DFT results

Within LDA on r2SCAN+rVV10 geometries, a free-standing (110) film of 12 cation layers cut from tetragonal (P42/nmc) Hf0.5Zr0.5O2 (indexed on a 3.6 × 3.6 × 5.2 Å cell, Hf and Zr in alternate planes, bare) (remark: not checked against measurements) is found to have an E(parent bulk) − E(monoclinic P21/c bulk) of 84.7 meV per cation.
a free-standing (011) film of 8 cation layers cut from polar orthorhombic (Pca21) ZrO2 (polar axis c, with 1 × (O replaced by 2 F) on each face per 38 Å² cell, faces named by its polarization as cut) was studied in r2SCAN on r2SCAN+rVV10 geometries (remark: not checked against measurements), where its E(parent bulk) − E(monoclinic P21/c bulk) equals 50.0 meV per cation.
an unsupported (112) nanosheet comprising 8 cationic layers of t-HfO2 (P42/nmc) (O exchanged for NH on both surfaces at 1 per 36 Å² each, indexed to lattice parameters 3.6, 3.6 and 5.2 Å) was studied in one-shot HSE06 on r2SCAN+rVV10 orbitals and geometries (remark: not checked against measurements), where its E(parent bulk) − E(monoclinic P21/c bulk) equals 155.5 meV per cation.